Calculated properties

Task: estimate the DFT (r2SCAN) result for orthorhombic KIn₂F₇ (space group Cmmm).
Answer: static dielectric constant 9.0

Task: estimate the DFT-PBEsol result for tetragonal Zn₄O₃S (space group I4̄2m) (remark: doubtful).
Answer: static dielectric constant 11.0

Task: estimate the DFT-PBEsol result for trigonal BaCu₂GeS₄ (space group P3₁21) ((0001)-plane biaxial strain: +1.6%, cell clamped out of plane) (remark: doubtful).
Answer: static dielectric constant 12.2

Task: estimate the DFT (r2SCAN) result for monoclinic CsHF (space group C2/m).
Answer: static dielectric constant 5.6

Q: What does DFT (r2SCAN) give for trigonal TlSbTeO₆ (space group P312) (+2% isotropic strain within the (0001) plane)?
A: The static dielectric constant is 10.4.

Q: What does DFT-PBEsol give for Tl3VS4 (space group I-43m)?
A: The static dielectric constant is 22.0.

Task: estimate the DFT-PBEsol result for monoclinic SrCa₅P₃At₃ (space group Cm) (pressurized to 3 GPa).
Answer: static dielectric constant 11.8

Task: estimate the DFT-PBEsol result for ilmenite-type zinc metastannate (space group R3̄) (-1.5% isotropic strain within the (0001) plane).
Answer: static dielectric constant 14.0

Task: estimate the r2SCAN+D3(BJ)-ATM result for Al4SiC4 (space group P63mc).
Answer: static dielectric constant 14.3

Task: estimate the DFT-PBEsol result for monoclinic LiAg₂Sc₃O₆ (space group C2/m).
Answer: static dielectric constant 14.5

Q: What does DFT (r2SCAN) give for Cd2Si2P3As (space group C2)?
A: The static dielectric constant is 12.5.

Q: What does DFT (r2SCAN) give for hexagonal gallium(III) sulfide (space group P6₁) (-1% isotropic strain within the (0001) plane)?
A: The static dielectric constant is 9.3.
As measured, unstrained Ga2S3 (γ, F-43m) has a static permittivity of 7.5 (298 K, infrared reflectivity).

Task: estimate the DFT (r2SCAN) result for Sr2CaB2O6 (space group C2/m).
Answer: static dielectric constant 11.5

Q: What does DFT-PBEsol give for monoclinic KRbMgZn₂Se₄ (space group Cm)?
A: The static dielectric constant is 14.5.

Q: What does DFT-PBEsol give for orthorhombic Mg₃Se₂Te (space group Imm2)?
A: The static dielectric constant is 7.6.

Q: What does DFT-PBEsol give for Mg4HfGeO8 (space group F-43m)?
A: The static dielectric constant is 9.3.